Simulation summary

| crystal | space group | case | theory | remark | result |
|---|---|---|---|---|---|
| Rh1 Ta5 | Cmmm, No. 65 | - | PET-OMat-S (machine-learned potential) | - | lowest optical phonon at the zone centre (negative if imaginary) 91.62 cm⁻¹ |
| Ti4HfRu | P4/mmm | - | PET-MAD-S 1.6 (machine-learned potential) | - | lowest optical phonon at the zone centre (negative if imaginary) 81.39 cm⁻¹ |
| Hg6 S2 Se1 Te3 | P3m1, No. 156 | - | DFT (r2SCAN) | - | lowest optical phonon at the zone centre (negative if imaginary) 11.84 cm⁻¹ |
| Hg2Te2Se3S | Cm | +0.75% biaxial strain in the (001) plane | PET-OMat-S+D3(BJ) (machine-learned potential) | - | lowest optical phonon at the zone centre (negative if imaginary) 30.48 cm⁻¹ |
| anatase-type TaNO | - | - | DFT-PBEsol | - | lowest optical phonon at the zone centre (negative if imaginary) 96.22 cm⁻¹; mean electronic relative permittivity 7.487; long-wavelength refractive index (mean over directions) 2.736 |
| Ga2AlB2N5 | Imm2 | at 6 GPa | rVV10 | - | lowest optical phonon at the zone centre (negative if imaginary) 152.4 cm⁻¹ |
| La1 Sc1 Se3 | Pnma, No. 62 | - | DFT-PBEsol | - | lowest optical phonon at the zone centre (negative if imaginary) 41.05 cm⁻¹ |
| Cd1 Cs2 F6 Na1 | Fm-3m, No. 225 | - | SevenNet-0 (machine-learned potential) | - | lowest optical phonon at the zone centre (negative if imaginary) 14.44 cm⁻¹ |
| MgZn4STe4 | I-4 | - | DFT-PBEsol | - | lowest optical phonon at the zone centre (negative if imaginary) 60.85 cm⁻¹; mean electronic relative permittivity 7.912; long-wavelength refractive index (mean over directions) 2.813 |
| Al1 C2 Hf1 | P4/mmm, No. 123 | - | HISS | - | lowest optical phonon at the zone centre (negative if imaginary) 193.1 cm⁻¹ |
| Hg4 S1 Se2 Te1 | Pm, No. 6 | - | Stillinger-Weber (force field) | - | lowest optical phonon at the zone centre (negative if imaginary) 43.17 cm⁻¹ |
| Al5 As1 P4 | R3m, No. 160 | - | DFT-PBEsol | - | lowest optical phonon at the zone centre (negative if imaginary) 60.80 cm⁻¹; mean electronic relative permittivity 8.527; mean lattice thermal conductivity at 300 K 43.04 W/(m K); lattice thermal conductivity across the c axis at 300 K 51.95 W/(m K); mean lattice thermal conductivity at 300 K with a single isotope of each element 43.04 W/(m K); long-wavelength refractive index (mean over directions) 2.920 |
| BaScF5 | P4/mmm | on the lattice of BaYF5 | DFT (r2SCAN) | doubtful: two programs disagree under PBEsol | lowest optical phonon at the zone centre (negative if imaginary) -132.2 cm⁻¹ |
| Ga3 Ti1 V2 | Cmmm, No. 65 | -2.4% uniaxial strain along [010] | PET-OMAD-S (machine-learned potential) | - | lowest optical phonon at the zone centre (negative if imaginary) 160.8 cm⁻¹ |
| Y2RhCdAl4 | Amm2 | - | DFT-PBEsol | - | lowest optical phonon at the zone centre (negative if imaginary) 101.6 cm⁻¹; electron-phonon coupling constant λ 0.300; electrons' mean free path at 300 K 7.246 nm |
| Li1 Nb1 Os1 Pb1 | F-43m, No. 216 | on the lattice of LiNbOsSn | DFT-PBEsol | - | lowest optical phonon at the zone centre (negative if imaginary) 162.6 cm⁻¹; mean electronic relative permittivity 27.11; long-wavelength refractive index (mean over directions) 5.206; birefringence (extraordinary less ordinary index) 0.000 |
| Se1 Sn4 Te3 | C2, No. 5 | - | DFT-PBEsol | - | lowest optical phonon at the zone centre (negative if imaginary) -43.42 cm⁻¹ |
| Cu1 P1 Se1 | Pmn21, No. 31 | - | DFT (r2SCAN) | - | lowest optical phonon at the zone centre (negative if imaginary) 93.26 cm⁻¹ |
| Al1 Au2 Cu9 | P-3m1, No. 164 | - | MACE-MPA-0 (machine-learned potential) | - | lowest optical phonon at the zone centre (negative if imaginary) 62.76 cm⁻¹ |
| MoWGe4 | Cmmm | - | DFT (r2SCAN) | - | lowest optical phonon at the zone centre (negative if imaginary) 130.6 cm⁻¹ |
| Al1 Ga2 N4 Y1 | I-4, No. 82 | on the lattice of ScGa2AlN4 | DFT (r2SCAN) | - | lowest optical phonon at the zone centre (negative if imaginary) 187.4 cm⁻¹; mean electronic relative permittivity 5.573; long-wavelength refractive index (mean over directions) 2.361; birefringence (extraordinary less ordinary index) 0.030 |
| N2 Sc1 Zr1 | P4/mmm, No. 123 | -0.5% uniaxial strain along [110] | PET-OMAD-S (machine-learned potential) | - | lowest optical phonon at the zone centre (negative if imaginary) 246.9 cm⁻¹ |
| InGa5Sb6 | P3m1 | - | DFT-PBEsol | - | lowest optical phonon at the zone centre (negative if imaginary) 26.10 cm⁻¹; mean lattice thermal conductivity at 300 K 11.06 W/(m K); lattice thermal conductivity across the c axis at 300 K 12.50 W/(m K); mean lattice thermal conductivity at 300 K with a single isotope of each element 11.22 W/(m K) |
| Ga2 In3 P4 Sb1 | Cm, No. 8 | - | MACE-MPA-0 (machine-learned potential) | - | lowest optical phonon at the zone centre (negative if imaginary) 58.98 cm⁻¹ |
| Ca1 Pb4 Te5 | I4/mmm, No. 139 | - | hybrid DFT (HSE06) | - | lowest optical phonon at the zone centre (negative if imaginary) 21.29 cm⁻¹ |
| C4 Si1 V2 W1 | P3m1, No. 156 | - | hybrid DFT (HSE06) | - | lowest optical phonon at the zone centre (negative if imaginary) 86.82 cm⁻¹ |
| I6 Mg1 Rb1 Sb1 | P312, No. 149 | - | r²SCAN+D3(BJ)-ATM | - | lowest optical phonon at the zone centre (negative if imaginary) 21.74 cm⁻¹; mean electronic relative permittivity 4.163; long-wavelength refractive index (mean over directions) 2.040; birefringence (extraordinary less ordinary index) -0.248 |
| Ge1 O8 Zr3 | Pmmm, No. 47 | - | BEEF-vdW | - | lowest optical phonon at the zone centre (negative if imaginary) 69.29 cm⁻¹ |
| Ca2 Ge1 Sn1 Te4 | P2/m, No. 10 | - | DFT (LDA) | - | lowest optical phonon at the zone centre (negative if imaginary) 46.09 cm⁻¹ |
| As3 B5 N2 | R3m, No. 160 | - | SevenNet-0 (machine-learned potential) | doubtful: it relaxed to a cell whose proportions differ from the given one's by over 8% | lowest optical phonon at the zone centre (negative if imaginary) 86.19 cm⁻¹ |
| Ba1 Cu1 Mg1 | P4/nmm, No. 129 | on the lattice of BaMgAu | hybrid DFT (HSE06) | - | lowest optical phonon at the zone centre (negative if imaginary) 41.09 cm⁻¹ |
| Br3 Cs5 F1 H1 | Cm, No. 8 | - | DFT (r2SCAN) | - | lowest optical phonon at the zone centre (negative if imaginary) 23.45 cm⁻¹; mean electronic relative permittivity 2.513; long-wavelength refractive index (mean over directions) 1.585 |